First-principles data

## TaCr2Mn (F-43m, No. 216), (111) in-plane biaxial strain of +2.4%
r²SCAN results
V/N: 13.1 A^3/atom

## KAu2PSe4 (I222, No. 23), P = 4.5 GPa
GGA-PBEsol results
V/N: 23.0 A^3/atom

## K2CaCdBi2 (P-4m2, No. 115), same cell size and shape as K2CaCdSb2
r2SCAN+rVV10 results
calculated band gap: 0.58 eV

## Mg4CdZnO6 (P-3m1, No. 164), -0.8% uniaxial deformation along [0001]
r²SCAN results
remark: doubtful: the result may have an error that comes from the set-up or the analysis
lattice thermal conductivity at room temperature, averaged over x, y and z: 9.916 W/m-K
c-axis lattice thermal conductivity at room temperature: 5.857 W/m-K
isotopically pure lattice thermal conductivity κ_pure at room temperature, averaged over x, y and z: 10.26 W/m-K

## CaScNi2As2 (P-3m1, No. 164), same cell size and shape as CaYNi2As2
HSE03+SOC results
calculated band gap: 0.00 eV

## RuSn2 (I4/mcm, No. 140)
HSE06 results
remark: without LO-TO splitting
highest phonon wavenumber at q = 0 (without LO–TO splitting): 239 cm^-1

## ordered LaHf0.25Zr0.75Ge (C2/m, No. 12)
GGA-PBEsol results
V/N: 24.3 A^3/atom

## Ba2SrPbSe4 (P2/m, No. 10)
LDA results
ΔEf: -1.82 eV per atom

## Zr2InN (P63/mmc), +0.75% biaxial strain in the (0001) plane
r²SCAN results
cell length a: 3.316 angstrom
length of lattice vector c: 14.81 angstrom
theoretical density: 7.330 g/cm³
average nearest-neighbor distance: 2.490 angstrom
d_min(N–first shell): 2.281 angstrom
longest N bond length in the first coordination shell: 2.281 angstrom
experiment: unstrained Zr2InN (MAX phase, P63/mmc): a = 3.27, c = 14.83 Å; unstrained Zr2InN (P63/mmc): density 7.53 g/cm³ (theoretical density from lattice parameters)

## CH4 (I-43m), at 0.5 GPa
r2SCAN+D3(BJ) results
remark: without LO-TO splitting
highest phonon wavenumber at q = 0 (without LO–TO splitting): 3160 cm^-1

## Sc2IrAg (Fm-3m, No. 225)
r²SCAN results
ΔEf: -0.72 eV per atom

## Ca2Mg2Ag3AuZn2 (C2)
GGA-PBEsol results
ΔEf: -0.30 eV per atom

## Pt3SSe2Te3 (P3m1, No. 156)
rev-vdW-DF2 results
V/N: 23.3 A^3/atom

## ordered AlAs0.6Sb0.4 (Imm2, No. 44), (001) in-plane biaxial strain of +3%
GGA-PBEsol results
remark: without LO-TO splitting
highest phonon wavenumber at q = 0 (without LO–TO splitting): 337 cm^-1

## IBr3 (P-1, No. 2), P = 3 GPa
DD-RSH-CAM results
calculated minimum vertical band gap: 2.044 eV

## γ-molybdenum monocarbide (P-6m2, No. 187), (10-10) in-plane biaxial strain of +1%
PET-OMAD-S (machine-learned potential) results
V/N: 10.3 A^3/atom

## calcium metastannate (CaSnO3) (Cmcm, No. 63)
r²SCAN results
remark: without LO-TO splitting
highest phonon wavenumber at q = 0 (without LO–TO splitting): 694 cm^-1

## HfCoZn (Cmcm, No. 63), +1.5% uniaxial deformation along [100], cell otherwise fixed
r²SCAN results
wavenumber of the lowest-lying optical phonon at the Brillouin zone centre (negative if imaginary): 117.5 cm^-1

## MgOF (C2/m, No. 12)
r²SCAN results
V/N: 9.8 A^3/atom

## Ba4PoTe3 (Pm-3m, No. 221), (001) plane strained biaxially by +2.4%, remaining dimensions unchanged
HSE06 results
calculated minimum vertical band gap: 2.311 eV

## Ti4Ru3In (P4/mmm, No. 123)
PET-OMat-S (machine-learned potential) results
modulus of rigidity (Hill average): 64.09 GPa
E_VRH: 170.3 GPa
elastic stiffness coefficient c11: 250.8 GPa
elastic stiffness coefficient c12: 120.1 GPa
elastic stiffness coefficient c13: 133.2 GPa
elastic stiffness coefficient c33: 215.6 GPa

## Al5N3As2 (Cm, No. 8)
r²SCAN results
V/N: 14.4 A^3/atom

## CsPbGaCl6 (P312)
HSE06+BSE results
exciton binding energy (lowest direct state): 1.367 eV
energy of the first bright exciton: 3.365 eV
refractive index at λ = 589 nm from the Bethe–Salpeter equation: 1.935

## AgTi4 (I4/mmm, No. 139), same cell size and shape as AgAl4
GGA-PBEsol results
density of states N(E) averaged over approximately EF ± 0.2 eV: 1.235 states/eV per atom

## Ti2Ir3Ga (P4/mmm, No. 123)
GGA-PBEsol results
V/N: 14.4 A^3/atom

## KTlPdClBr3 (Pm, No. 6)
MACE-MPA-0 (machine-learned potential) results
V/N: 36.5 A^3/atom

## ordered MgS0.5Se0.5 (P3m1, No. 156)
PET-OMat-S (machine-learned potential) results
V/N: 25.0 A^3/atom

## In2ZnZrN4 (Pm, No. 6)
r²SCAN results
electron effective mass: 0.20 m_e

## Co4Hf3Ga (Im-3m, No. 229)
PBEsol+DMFT results
largest screened d-shell local moment in the paramagnetic phase: 0.377 μB
max. d-shell μ_inst: 1.461 μB
quasiparticle mass renormalization: 1.596

## YZn5 (P6/mmm)
GGA-PBEsol results
phonon contribution to the basal-plane electrical resistivity at room temperature: 22.51 μΩ-cm
phonon-limited resistivity along the c axis at room temperature: 13.96 μΩ-cm
λep: 0.419
electron mean free path at room temperature: 8.067 nm

## Rb2CsNbO4 (I-42m, No. 121)
HSE06 results
remark: doubtful
direction-averaged hole mass mh (harmonic mean): 3.067 m_e

## magnesium boronitride (Mg3BN3) (P4/mmm, No. 123)
HSE06 results
calculated band gap: 1.25 eV